Calculated properties

1. hydroxylated monoclinic ZrO2(001), with 7.5 bridging OH per nm², Hf atom (in C6H17HfN2O; bonded to 2 N and O, and to 3 O of the surface) of the adsorbed product of the step O-Hf(NEtMe)3* + H2O → O-Hf(NEtMe)2(OH)* + HNEtMe (earlier: Hf(NEtMe)4 binds at O-H and loses NEtMe as HNEtMe), coverage 0.93 per nm²: r2SCAN+rVV10 (remark: the product may have lower forms) r(Hf-N) 2.07 Å, r(Hf-O) 2.09 Å, shortest adsorbate–surface Hf–O distance 2.17 Å, max. Hf-O bond length (adsorbate-substrate) 2.21 Å, height above the topmost non-hydrogen atom of the adsorbate-free surface 1.1 Å